At the PBEsol + SOC level, Ti3Mn2Pt [P4/mmm] shows a phonon cutoff energy of 46 meV.
At the PBEsol + SOC level, La6Sn3O2 [I4/mmm] shows a phonon cutoff energy of 41 meV.
At the r2SCAN meta-GGA level, Ta3W [Immm] shows a phonon cutoff energy of 23 meV.
At the PBEsol on HSE06 bands level, holes in CaF2 [Fm-3m] (remark: The power factor isn't converged with the carriers' mesh of wavevectors; At their thermal speed the carriers would travel less than 0.5 nm between collisions, so transport in bands, which the calculation assumes, doesn't hold) shows a phonon cutoff energy of 59 meV.